Simulation summary

B1 BaTe, at p = 1 GPa by BLYP → CBM effective mass 0.36 m₀
Li4ZnN2 [R-3m] by DFT (LDA) → CBM effective mass 0.66 m₀
monoclinic BiScO4 [P2/c] by DFT (LDA) → CBM effective mass 0.36 m₀
tetragonal Li2AuPSe4 [I-42m] by DFT (PBEsol) (remark: doubtful) → CBM effective mass 0.17 m₀
rhombohedral GaYO3 [R32] by r²SCAN+D3(BJ)-ATM → CBM effective mass 0.39 m₀
NaTl2AlF6 [Fm-3m] by mTASK → CBM effective mass 0.56 m₀
monoclinic Cd2ZnMgS3Se [Cm] by DFT (LDA) → CBM effective mass 0.13 m₀
monoclinic ThNa2Rb2O4 [C2/m] by AM05 → CBM effective mass 0.51 m₀
orthorhombic MgBa2O3 [Immm] by WC → CBM effective mass 0.49 m₀
Cu2InGaS4 [I-42m] by DFT (r2SCAN) → CBM effective mass 0.13 m₀
Ga2Se5 [I4/m] by r²SCAN+D3(BJ)-ATM → CBM effective mass 0.24 m₀
orthorhombic Ag2Cs4PAs [Amm2] by optB88-vdW (remark: doubtful) → CBM effective mass 0.39 m₀
tetragonal MoSnY2O8 [I-4] by mBJ → CBM effective mass 3.66 m₀
tetragonal Cu2LuLaO2Te2 [P4mm] by DFT (PBEsol) (remark: doubtful) → CBM effective mass 1.79 m₀
monoclinic ZnBe2MgSe3S [Cm] by DFT (r2SCAN) → CBM effective mass 0.36 m₀
triclinic Hg2CdMg3Se2Te4 [P1] by DFT (LDA) → CBM effective mass 0.08 m₀
monoclinic BiLuO4 [P2/c] by DFT (r2SCAN) → CBM effective mass 0.29 m₀
monoclinic TiNa2RbCsTe4 [P2] by v2-sregTM (remark: doubtful) → CBM effective mass 4.88 m₀
orthorhombic ZnCu2SiSe2Te2 [Fmm2] by SCAN → CBM effective mass 0.23 m₀
tetragonal Rb2TeO4 [I-42m] by r²SCAN+D3(BJ)-ATM → CBM effective mass 0.75 m₀
half-Heusler RuZrTe by DFT (PBEsol) → CBM effective mass 0.41 m₀
hexagonal AgBa2LiAs2 [P-6m2] by DFT (PBEsol) (remark: doubtful) → CBM effective mass 0.05 m₀
trigonal RaAs2O6 [P-31m] by DFT (r2SCAN) → CBM effective mass 0.41 m₀
MgZnCd2Te2Se2 [Cm] by DFT (r2SCAN) → CBM effective mass 0.13 m₀